{"compound": "Zn₂PtBa", "space_group": "Cmcm, orthorhombic", "method": "r2SCAN", "volume-specific absorption cross-section σ_abs/V of a small sphere in H₂O (400–700 nm) [μm²/μm³]": 24, "volume-specific absorption cross-section σ_abs/V of a small sphere in H₂O (700–1350 nm) [μm²/μm³]": 6.6}
{"compound": "Y₂NaSe₃", "space_group": "Immm, orthorhombic", "method": "r2SCAN", "volume [A^3/atom]": 24.4}
{"compound": "VCa₂O₄", "space_group": "Pbam, orthorhombic", "method": "r2SCAN+U", "electron band mass [mₑ]": 9.40}
{"compound": "W₂Nb₃B₆", "space_group": "Cmmm, orthorhombic", "method": "r2SCAN", "mean Bader atomic volume of niobium [Å³]": 11.7, "mean Bader atomic volume of tungsten [Å³]": 13.9, "mean Bader atomic volume of boron [Å³]": 8.6}
{"compound": "LaYCo2", "space_group": "Amm2", "method": "r2SCAN", "volume scaling exponent of the magnetic moment": 0.78, "bulk modulus of elasticity [GPa]": 40.7}
{"compound": "NaMg₄As₃O₁₂", "space_group": "I4̄2d, tetragonal", "method": "r2SCAN", "NN As–O separation [angstrom]": 1.69, "NN Mg–O separation [angstrom]": 2.02, "NN Na–O separation [angstrom]": 2.32}
{"compound": "Dy2S2ICl", "space_group": "Pmm2", "method": "r2SCAN+rVV10", "in-plane electron mass [mₑ]": 0.70, "electron density-of-states effective mass [mₑ]": 0.87, "300 K effective density of conduction-band states N_C [cm^-3]": 2.1e+19, "energy separation to the next conduction band [eV]": 0.33, "effective mass of holes [mₑ]": 0.76, "in-plane m_h* [mₑ]": 0.51}
{"compound": "AlPtTi", "space_group": "P6₃/mmc, hexagonal", "method": "r2SCAN", "average spin moment m_s per Ti site including the moments it induces [μ_B]": 0.53}